We ran PBEsol on HSE06 geometries on a $\mathrm{V_{N}}$-$\mathrm{Ge_{Al}}$ pair in AlN (charge +1, spin 1/2, about Cs symmetry, nucleus: N with 3 Al at 1.90 to 1.92 Å and 1 Ge at 1.93 Å, 1.93 Å from the atom with the most spin, mean of 2 alike) and found that its isotropic hyperfine parameter A$_{iso}$ of ¹⁴N is 14.1 MHz, its ¹⁴N anisotropic hyperfine constant b (A∥ = a + 2b) is 2.51 MHz, its C$_{Q}$(¹⁴N) is 1.71 MHz and its atomic spin population (Voronoi partitioning) is 0.050 electrons.